DFT results

When a t-HfO₂ (101) slab in vacuum (P42/nmc, 6 cation layers) (indexed on a 3.6 × 3.6 × 5.2 Å cell, bare, doped with 1 La for Hf and 1 F for O per 45 Å² cell, dopants in the middle layers) is calculated with r2SCAN+rVV10 (remark: not checked against measurements; the doped film is only metastable), the solution energy (taking up hexagonal La2O3 and HF and giving off monoclinic HfO2 and H2O) is -0.645 eV per La and the magnitude of the change on doping in the vacuum-level step is 0.29 eV.